{"formula": "4H-SiC", "case": "gallium on the carbon site (Ga_C), 4H phase, 1×10²⁰ defects/cm³ on C h sites, +1 charge state, spin moment 2 μ_B each, excluding scattering by free carriers", "xc": "r²SCAN + T-matrix and Boltzmann transport", "remark": "this method missed its lab check on dopants that give free carriers; the defect's scattering is probably a little low; leaves out scattering by the defect's spin or reorientation", "in-plane (⊥ c) lattice thermal conductivity at room temperature [W m⁻¹ K⁻¹]": 140, "κ_ph(300 K) along c [W m⁻¹ K⁻¹]": 128}
{"formula": "ZnInGaO4", "sg": "R3m, rhombohedral", "case": "tin on the indium site (Sn_In), ordered cell, q = +1, no phonon-electron scattering, n_def = 1e20 cm⁻³, isotropic average", "xc": "PBEsol (partly with r²SCAN force constants) + T-matrix and Boltzmann transport", "remark": "the same calculation in r2SCAN missed its lab check on dopants that give free carriers; the defect's scattering is probably a little low; the real, disordered material conducts heat much less well", "lattice thermal conductivity at room temperature with defect scattering from force-constant changes only [W m⁻¹ K⁻¹]": 22.6}